formula & symmetry & case & method & remark & result \\
\hline
reactant complex of the gas-phase ligand exchange TiHCpCl2 + AlH3 → TiH2CpCl + AlH2Cl & - & multiplicity = 1 & PBE0-D3(BJ)//ωB97X-D3(BJ) & not checked against measurements & ΔH_298 with respect to the isolated reactants -122.0 kJ/mol \\
conversion of adsorbed Hf(NH3)Br2 to adsorbed Hf(HBr)(NH2)Br on the Hf/N-terminated HfN(100) surface & - & - & harmonic transition-state theory on r2SCAN+rVV10//rev-vdW-DF2 & the same calculation in rev-vdW-DF2 missed its lab check on barriers; only an estimate, as no saddle converged & base-10 logarithm of the forward reaction rate constant in s⁻¹ at 200 °C -3.9; base-10 logarithm of the forward reaction rate constant in s⁻¹ at 300 °C -1.0; base-10 logarithm of the forward reaction rate constant in s⁻¹ at 400 °C 1.1; log10 of the reverse rate coefficient in s⁻¹ at 300 °C 11.9 \\
amorphous Ga-Zn mixed oxide with a molar Ga-to-Zn ratio of 5:1 & - & O atom (bonded to 3 Ga at 1.82 to 1.88 Å), sample 7, generated by quenching, no defect introduced & HSE06 on r2SCAN geometries & such values missed their lab check; a learned potential made the glass & ¹⁷O QCC (C_Q) 5.60 MHz \\
Si(100)-(2×1), with one OH and one H on each dimer, and every OH on the same side of the row & - & C atom (in a molecule with no bond to the surface; bonded to 3 H and Si; one of 6 alike) of intact adsorbed SiMe3(NHSiMe3), coverage 0.85 per nm² & r2SCAN ΔSCF on r2SCAN+rVV10 geometries & its lab check passed, but had no case like this; the surface is metastable, as it has a lower form & E_B(C 1s) (adsorbate-free surface E_vac = 0, calibrated to one experimental line) 288.91 eV \\
aqueous Si-H hydrolysis of the SiGe model cluster SiH(GeH3)(OH)-H by H2O & - & 3 additional explicit water molecules, pure water, direct pathway without an adduct, not the lowest path found & DLPNO-CCSD(T)/CBS//B3LYP-D4 plus ωB97M-V/SMD solvation & this method missed its lab check & Δ‡G at 25 °C (greatest increase from the reactants or any preceding local minimum) 120.5 kJ/mol \\
lone Co adatom on the Pt-alloyed Cu(111) surface, with Pt in 25% of top-layer sites & - & - & transition-state theory on RPBE with r2SCAN+rVV10's prefactor & not checked against measurements; the added element's arrangement is assumed & hop frequency per pathway in the easiest direction at 25 °C 2e+08 s⁻¹; hop frequency per pathway in the easiest direction at 100 °C 1.3e+09 s⁻¹; hop frequency per pathway in the easiest direction at 250 °C 1.2e+10 s⁻¹; hop frequency per pathway in the easiest direction at 400 °C 3.9e+10 s⁻¹ \\
gas-phase protonolysis CpIn + HCl → InCl + CpH & - & - & PW6B95-D3(BJ)//ωB97X-D3(BJ) & - & ΔH of reaction at 298 K -23.5 kJ/mol \\
β-gallium(III) oxide & C2/m & iron interstitial defect (Fe_i), charge state +3, 5 unpaired electrons, free-carrier scattering neglected, defect concentration 1 × 10²⁰ cm⁻³, directionally averaged & HSE06 (partly with r2SCAN force constants) + T-matrix and Boltzmann transport & the same calculation in r2SCAN missed its lab check on dopants that give free carriers; the defect's scattering is probably a little low; leaves out scattering by the defect's spin or reorientation; rough, as a distortion around the defect is nearly unstable & κ_L (300 K, massless defect, IFC perturbation only) 10.8 W/m·K \\
m-hafnia & - & lanthanum–carbon complex (La_Hf–C_O), O site type: 4 × Hf at mean 2.20 Å, spin polarization 0 μB at q = -1 and 1 μB at q = -2, metastable minimum used for q = -2 & HSE06 & a lower electronic state was found; other motions may carry the capture; the host also self-traps holes; from an extrapolated curve; such barriers missed their lab check, and real ones can be far lower & activation barrier for capture of a hole at charge -2, Marcus model 0.27 eV \\
hydroxylated monoclinic (-111) ZrO2 with surface densities of 2.3 × 10¹⁴ cm⁻² terminal OH, 2.3 × 10¹⁴ cm⁻² bridging OH and 2.3 × 10¹⁴ cm⁻² H2O & - & surface O atom (bonded to H and Zr, and to In of the adsorbate; level with the adsorbate-free surface's top heavy atom) beside the adsorbed product of the step O-H* + InMe3 → O-InMe2* + CH4, adsorbate coverage of 0.75 per nm² & r2SCAN on r2SCAN+rVV10 geometries & the product may have lower forms & Bader charge on O in the ground state -1.33 e; final-state partial charge on O from Bader analysis, including the charge of the core hole -0.86 e \\
tantalum nitride (TaN) & P-62m & vacancy-mediated silver diffusion, substitutional on the Ta site, paired with V_Ta & RPBE on r2SCAN geometries & not checked against measurements; may not be converged with the cell's size & binding energy of the solute–vacancy pair (positive values mean binding) 0.07 eV \\
the transition state in the aqueous cleavage of the Ge-Se bond of GeH2(OH)-SeGeH3 (a cluster model of GeSe) by water & - & 3 further explicit waters, in pure water, direct path with no adduct; at this point: Ge-O forms, Ge-Se breaks and H transfer & ωB97M-V/SMD//B3LYP-D4 & - & Wiberg bond order between the central Ge and the leaving Se 0.33; q_IAO(central Ge) 1.06 e; intrinsic atomic orbital (IAO) charge of the departing selenium -0.78 e; forming-bond Ge–O Wiberg index 0.58 \\